ordered In0.5Al0.5Sb in P-4m2, +2% biaxial strain in the (001) plane, other dimensions held by PBEsol+SOC => energy relative to the unstrained structure 8.134 meV atom⁻¹, avg. in-plane stress (+ = tension) 1.957 GPa
PbSbTe3 in P21/m by r2SCAN+rVV10 => cell volume per atom 33 Å^3/atom
ordered Mg0.5Cd0.5Se in R3m by DD-r2SCANH => computed E_g 2.8 eV
La3YP4 in Pm-3m by GGA-PBEsol => polycrystalline shear wave velocity 3.091 km/s, Debye temperature (elastic) 346.7 K
MgScPt in Cmcm by HSE => lowest q = 0 optical phonon frequency ν_opt (minus sign if imaginary) 74.28 cm⁻¹
Au5Zn in P2/m by GGA-PBEsol => DOS within ~0.4 eV of E_F 0.284 states/eV per atom, ω_max(Γ) of the simulation cell 168.1 cm⁻¹
InAl3As2Sb2 in R3m, -1.5% biaxial strain in the (0001) plane by DFT-LDA => cell volume per atom 26 Å^3/atom
RbGeSbBr6 in P312, -1% uniaxial strain along [0001] by MS-B86bl => energy relative to the unstrained structure 0.113 meV atom⁻¹, σ (uniaxial, tension positive) -0.069 GPa
CsRbLi2Se2 in P4mm by PET-MAD-S 1.6 (machine-learned potential) => G_VRH 12.70 GPa, Young's modulus (Voigt–Reuss–Hill average) 31.66 GPa, elastic constant C11 42.70 GPa, elastic constant C12 9.28 GPa, elastic constant C13 14.01 GPa, elastic constant C33 28.92 GPa
MgK2ZnH4F2 in I4/mmm by PBEsol+D3(BJ) => ω_max(Γ) of the simulation cell 1550 cm⁻¹
Pd3NaAg2O6 in P2/m by GGA-PBEsol => lowest q = 0 optical phonon frequency ν_opt (minus sign if imaginary) 90.39 cm⁻¹
HfNbTi2C4 in P2/m by r²SCAN => electron-phonon resistivity at 300 K 17 μΩ cm
Sc2AlF9 in P-3m1, -2.4% biaxial strain in the (0001) plane, other dimensions held by GGA-PBEsol (remark: without LO-TO splitting) => highest-frequency Γ mode without LO–TO splitting 745 cm⁻¹
SrNbO3 in R-3c by PBEsol+DMFT => largest long-lived d-shell local moment in the paramagnetic state 0.166 μ_B, maximum equal-time d-shell moment 1.494 μ_B, quasiparticle mass renormalisation 1.223
KNaLi2Be4P4 in C2/m by r2SCAN+D3(BJ)-ATM => computed minimum direct energy gap 1.818 eV
Sn4CdSeTe4 in R3m, on the lattice of Sn4GeSeTe4 by GGA-PBEsol => DOS within ~0.2 eV of E_F 0.105 states/eV per atom
In2Al2N3P in Cm, +1% uniaxial strain along [001] by HSE03 => cell volume per atom 15 Å^3/atom
KRbMg3GeP4 in P2, -2.4% uniaxial strain along [001] by HSE => cell volume per atom 25 Å^3/atom
CsAgC2 in P4/mmm by r²SCAN => cell volume per atom 30 Å^3/atom
Fe4Al3 in I4/mmm, +1.5% uniaxial strain along [001] by GGA-PBEsol => DOS within ~0.2 eV of E_F 0.685 states/eV per atom, spin polarization ratio near the Fermi energy -17.98 %, highest spin moment of any atom 2.051 μ_B, energy relative to the unstrained structure 0.485 meV atom⁻¹, σ (uniaxial, tension positive) 1.033 GPa
HfZr5N6 in P-6m2 by PET-MAD-S 1.6 (machine-learned potential) => cell volume per atom 12 Å^3/atom
C4F12P2 in P-1 by r2SCAN+D3(BJ) (remark: doubtful) => cell volume per atom 13 Å^3/atom
MgCu3In2 in P-3m1 by DFT-LDA => DOS within ~0.2 eV of E_F 0.279 states/eV per atom
Sr4Br3Cl5 in Pm by HSE => ρ_calc 3.245 g/cc, mean nearest-neighbor separation 2.975 Å, unit-cell parameter a 7.543 Å, lattice constant b 4.669 Å, c lattice constant 11.15 Å, β (conventional cell) 90.34 degrees
CaAg2Se2 in P-3m1 by GGA-PBEsol => enthalpy of formation -0.8 eV per atom
Cu2HgBr3I in P1 by PET-OMAD-S (machine-learned potential) => enthalpy of formation -0.4 eV per atom
Mg2ScZn6 in P6/mmm by GGA-PBEsol => elastic constant C33 98.32 GPa, elastic constant C44 27.75 GPa, polycrystalline Poisson's ratio ν (Hill average) 0.287, longitudinal sound speed in the polycrystalline material 4.689 km/s, polycrystalline shear wave velocity 2.564 km/s, Debye temperature (elastic) 335.0 K
Nb6Cu3Ag in Amm2 by r2SCAN+D3(BJ)-ATM => enthalpy of formation 0.1 eV per atom
SnMoO4 in I41md by BLYP (remark: not the ground state) => magnetization M 0.3 Bohr magnetons per atom
ScCuAl2 in C2/m by WC => DOS within ~0.4 eV of E_F 0.521 states/eV per atom
Cs3KAu2Bi2 in Pm by DFT-LDA (remark: doubtful: it relaxed to a cell whose proportions differ from the given one's by over 8%) => enthalpy of formation -0.5 eV per atom
TiCu4ZnAl2 in P4/mmm by HSE => computed E_g 0.0 eV